According to r2SCAN+rVV10, ReHgNaO4 [Cmcm] has a m_e* (DOS) of 3.4 mₑ, a N_c at 300 K of 1.6e+20 cm⁻³, an E_CB2 − E_CB1 of 0.02 eV, a hole mass of 2.9 mₑ, a density of states effective mass of holes of 5.4 mₑ and an effective DOS N_v (T = 300 K) of 3.1e+20 cm⁻³.
According to DFT (r2SCAN), CdCaTl2F6 [P4/mmm] has a m_e* (DOS) of 0.58 mₑ, a N_c at 300 K of 1.1e+19 cm⁻³, an E_CB2 − E_CB1 of 2.27 eV, a hole mass of 1.0 mₑ, a density of states effective mass of holes of 2.2 mₑ and an effective DOS N_v (T = 300 K) of 8.3e+19 cm⁻³.
At the DFT (r2SCAN) level, anglesite (lead(II) sulfate) shows a m_e* (DOS) of 1.4 mₑ, a N_c at 300 K of 4.4e+19 cm⁻³, an E_CB2 − E_CB1 of 0.00 eV, a hole mass of 1.6 mₑ, a density of states effective mass of holes of 3.0 mₑ and an effective DOS N_v (T = 300 K) of 1.3e+20 cm⁻³.
According to DFT (r2SCAN), HfZnN2 [R-3m] has a m_e* (DOS) of 3.1 mₑ, a N_c at 300 K of 1.4e+20 cm⁻³, an E_CB2 − E_CB1 of 1.99 eV, a hole mass of 0.62 mₑ, a density of states effective mass of holes of 1.0 mₑ and an effective DOS N_v (T = 300 K) of 2.5e+19 cm⁻³.
According to r2SCAN+rVV10, MgRb2IBr3 [Immm] has a m_e* (DOS) of 0.39 mₑ, a N_c at 300 K of 6.1e+18 cm⁻³, an E_CB2 − E_CB1 of 0.62 eV, a hole mass of 1.2 mₑ, a density of states effective mass of holes of 2.4 mₑ and an effective DOS N_v (T = 300 K) of 9.4e+19 cm⁻³.
According to DFT (r2SCAN), Rb2Co2PtS4 [Fmmm] has a m_e* (DOS) of 1.8 mₑ, a N_c at 300 K of 5.8e+19 cm⁻³, an energy of the next same-spin conduction band above the lowest conduction band of 0.16 eV, a hole mass of 6.2 mₑ, a density of states effective mass of holes of 6.1 mₑ and an effective DOS N_v (T = 300 K) of 3.7e+20 cm⁻³.
At the r2SCAN+U level, MnNiAg2O4 [P2/m] shows a m_e* (DOS) of 1.3 mₑ, a N_c at 300 K of 3.8e+19 cm⁻³, an energy of the next same-spin conduction band above the lowest conduction band of 0.82 eV, a hole mass of 1.4 mₑ, a density of states effective mass of holes of 1.9 mₑ and an effective DOS N_v (T = 300 K) of 6.7e+19 cm⁻³.
At the DFT (r2SCAN) level, Nb4Li2O11 [C2/c] shows a m_e* (DOS) of 3.2 mₑ, a N_c at 300 K of 1.5e+20 cm⁻³, an E_CB2 − E_CB1 of 0.10 eV, a hole mass of 2.8 mₑ, a density of states effective mass of holes of 3.1 mₑ and an effective DOS N_v (T = 300 K) of 1.4e+20 cm⁻³.
According to DFT (r2SCAN), AuBiF6 [P4_12_12] has a m_e* (DOS) of 17 mₑ, a N_c at 300 K of 1.7e+21 cm⁻³, an E_CB2 − E_CB1 of 0.00 eV, a hole mass of 0.87 mₑ, a density of states effective mass of holes of 1.1 mₑ and an effective DOS N_v (T = 300 K) of 2.9e+19 cm⁻³.
At the DFT (r2SCAN) level, La3NpP2N8 [P-3m1] shows a m_e* (DOS) of 7.4 mₑ, a N_c at 300 K of 5.1e+20 cm⁻³, an energy of the next same-spin conduction band above the lowest conduction band of 0.11 eV, a hole mass of 0.73 mₑ, a density of states effective mass of holes of 1.2 mₑ and an effective DOS N_v (T = 300 K) of 3.5e+19 cm⁻³.
At the DFT (r2SCAN) level, CsBe2P3O10 [C2/c] shows a m_e* (DOS) of 0.53 mₑ, a N_c at 300 K of 9.8e+18 cm⁻³, an E_CB2 − E_CB1 of 1.56 eV, a density of states effective mass of holes of 25 mₑ, an effective DOS N_v (T = 300 K) of 3.2e+21 cm⁻³ and an energy offset between the first and second valence bands of 0.00 eV.
According to r2SCAN+rVV10, NpCl4 (neptunium tetrachloride) [I4_1/amd] has a m_e* (DOS) of 6.4 mₑ, a N_c at 300 K of 4e+20 cm⁻³, an energy of the next same-spin conduction band above the lowest conduction band of 0.02 eV, an opposite-spin CB edge relative to the overall CB minimum of 0.86 eV, a hole mass of 8.0 mₑ and a density of states effective mass of holes of 7.2 mₑ.
At the r2SCAN+U+rVV10 level, K2NiCl5 [I4mm] shows a m_e* (DOS) of 3.3 mₑ, a N_c at 300 K of 1.5e+20 cm⁻³, an energy of the next same-spin conduction band above the lowest conduction band of 4.99 eV, an opposite-spin CB edge relative to the overall CB minimum of 1.47 eV, a hole mass of 1.6 mₑ and a density of states effective mass of holes of 4.8 mₑ.
At the DFT (r2SCAN) level, alpha-AgI3O8 shows a m_e* (DOS) of 1.7 mₑ, a N_c at 300 K of 5.8e+19 cm⁻³, an E_CB2 − E_CB1 of 0.00 eV, a hole mass of 15 mₑ, a density of states effective mass of holes of 13 mₑ and an effective DOS N_v (T = 300 K) of 1.2e+21 cm⁻³.
At the r2SCAN+U level, Cr2SmLaO8 [I-4m2] shows a m_e* (DOS) of 6.2 mₑ, a N_c at 300 K of 3.9e+20 cm⁻³, an energy of the next same-spin conduction band above the lowest conduction band of 0.78 eV, an opposite-spin CB edge relative to the overall CB minimum of 0.04 eV, a hole mass of 4.2 mₑ and a density of states effective mass of holes of 2.5 mₑ.
At the r2SCAN+rVV10 level, CsRbCu2Se2 [P21/m] shows a m_e* (DOS) of 0.59 mₑ, a N_c at 300 K of 1.2e+19 cm⁻³, an E_CB2 − E_CB1 of 0.10 eV, a hole mass of 0.67 mₑ, a density of states effective mass of holes of 2.8 mₑ and an effective DOS N_v (T = 300 K) of 1.2e+20 cm⁻³.
At the DFT (r2SCAN) level, Ca2TiSnSi2O10 [P-1] shows a m_e* (DOS) of 12 mₑ, a N_c at 300 K of 1e+21 cm⁻³, an E_CB2 − E_CB1 of 0.29 eV, a hole mass of 4.7 mₑ, a density of states effective mass of holes of 7.3 mₑ and an effective DOS N_v (T = 300 K) of 5e+20 cm⁻³.
According to r2SCAN+rVV10, SnAg2SeS2 [Cmc2_1] has a m_e* (DOS) of 0.099 mₑ, a N_c at 300 K of 7.9e+17 cm⁻³, an E_CB2 − E_CB1 of 1.06 eV, a hole mass of 1.1 mₑ, a density of states effective mass of holes of 1.9 mₑ and an effective DOS N_v (T = 300 K) of 6.8e+19 cm⁻³.
At the DFT (r2SCAN) level, NbGd3O7 [P-1] shows a m_e* (DOS) of 3.7 mₑ, a N_c at 300 K of 1.8e+20 cm⁻³, an energy of the next same-spin conduction band above the lowest conduction band of 0.08 eV, an opposite-spin CB edge relative to the overall CB minimum of 0.00 eV, a hole mass of 4.0 mₑ and a density of states effective mass of holes of 2.7 mₑ.
At the r2SCAN+rVV10 level, BaPdCl6 [C2/c] shows a m_e* (DOS) of 1.7 mₑ, a N_c at 300 K of 5.8e+19 cm⁻³, an E_CB2 − E_CB1 of 0.12 eV, a hole mass of 4.0 mₑ, a density of states effective mass of holes of 10 mₑ and an effective DOS N_v (T = 300 K) of 8.2e+20 cm⁻³.
At the r2SCAN+U level, CoK2Cl4F2 [C2/m] shows a m_e* (DOS) of 4.9 mₑ, a N_c at 300 K of 2.7e+20 cm⁻³, an energy of the next same-spin conduction band above the lowest conduction band of 0.37 eV, a hole mass of 1.5 mₑ, a density of states effective mass of holes of 2.6 mₑ and an effective DOS N_v (T = 300 K) of 1e+20 cm⁻³.
According to r2SCAN+rVV10, Nd2H2I3Br [P3m1] has a m_e* (DOS) of 4.5 mₑ, a N_c at 300 K of 2.4e+20 cm⁻³, an E_CB2 − E_CB1 of 0.21 eV, a hole mass of 1.5 mₑ, a density of states effective mass of holes of 2.4 mₑ and an effective DOS N_v (T = 300 K) of 9.2e+19 cm⁻³.
According to DFT (r2SCAN), PdCuBiS3 [P2_12_12_1] has a m_e* (DOS) of 0.93 mₑ, a N_c at 300 K of 2.2e+19 cm⁻³, an E_CB2 − E_CB1 of 0.38 eV, a hole mass of 1.3 mₑ, a density of states effective mass of holes of 3.3 mₑ and an effective DOS N_v (T = 300 K) of 1.5e+20 cm⁻³.
According to r2SCAN+rVV10, CdMg3RbSb3 [Pmm2] has a m_e* (DOS) of 0.59 mₑ, a N_c at 300 K of 1.1e+19 cm⁻³, an E_CB2 − E_CB1 of 0.41 eV, a hole mass of 0.68 mₑ, a density of states effective mass of holes of 1.7 mₑ and an effective DOS N_v (T = 300 K) of 5.8e+19 cm⁻³.
At the r2SCAN+rVV10 level, ordered Mg0.75Cd0.25Te [P-43m] shows a m_e* (DOS) of 0.19 mₑ, a N_c at 300 K of 2.1e+18 cm⁻³, an E_CB2 − E_CB1 of 0.62 eV, a hole mass of 0.86 mₑ, a density of states effective mass of holes of 3.0 mₑ and an effective DOS N_v (T = 300 K) of 1.3e+20 cm⁻³.
According to r2SCAN+rVV10, P2N7H12Cl [P-1] has a m_e* (DOS) of 0.49 mₑ, a N_c at 300 K of 8.7e+18 cm⁻³, an E_CB2 − E_CB1 of 1.21 eV, a hole mass of 4.3 mₑ, a density of states effective mass of holes of 5.9 mₑ and an effective DOS N_v (T = 300 K) of 3.6e+20 cm⁻³.
At the DFT (r2SCAN) level, LuGa(BO3)2 [R-3] shows a m_e* (DOS) of 0.62 mₑ, a N_c at 300 K of 1.2e+19 cm⁻³, an E_CB2 − E_CB1 of 1.43 eV, a hole mass of 2.0 mₑ, a density of states effective mass of holes of 6.6 mₑ and an effective DOS N_v (T = 300 K) of 4.2e+20 cm⁻³.
At the r2SCAN+U level, OsNi2Li3O6 [C2/m] shows a m_e* (DOS) of 7.0 mₑ, a N_c at 300 K of 4.6e+20 cm⁻³, an energy of the next same-spin conduction band above the lowest conduction band of 0.37 eV, a hole mass of 7.0 mₑ, a density of states effective mass of holes of 14 mₑ and an effective DOS N_v (T = 300 K) of 1.3e+21 cm⁻³.
According to DFT (r2SCAN), AgRhK2H6 [P-3m1] has a m_e* (DOS) of 1.5 mₑ, a N_c at 300 K of 4.5e+19 cm⁻³, an E_CB2 − E_CB1 of 0.79 eV, a hole mass of 1.7 mₑ, a density of states effective mass of holes of 6.4 mₑ and an effective DOS N_v (T = 300 K) of 4e+20 cm⁻³.
According to DFT (r2SCAN), Th2N2Se [P6_3/mmc] has a m_e* (DOS) of 0.59 mₑ, a N_c at 300 K of 1.1e+19 cm⁻³, an E_CB2 − E_CB1 of 0.28 eV, a hole mass of 0.97 mₑ, a density of states effective mass of holes of 2.4 mₑ and an effective DOS N_v (T = 300 K) of 9.6e+19 cm⁻³.
According to r2SCAN+U, Mg2CoWO6 [R3] has a m_e* (DOS) of 5.4 mₑ, a N_c at 300 K of 3.2e+20 cm⁻³, an energy of the next same-spin conduction band above the lowest conduction band of 0.09 eV, a hole mass of 6.5 mₑ, a density of states effective mass of holes of 9.5 mₑ and an effective DOS N_v (T = 300 K) of 7.3e+20 cm⁻³.
At the DFT (r2SCAN) level, AmFr3Sb2O6 [P-3m1] shows a m_e* (DOS) of 2.4 mₑ, a N_c at 300 K of 9.3e+19 cm⁻³, an energy of the next same-spin conduction band above the lowest conduction band of 1.18 eV, an opposite-spin CB edge relative to the overall CB minimum of 1.25 eV, a hole mass of 13 mₑ and a density of states effective mass of holes of 10 mₑ.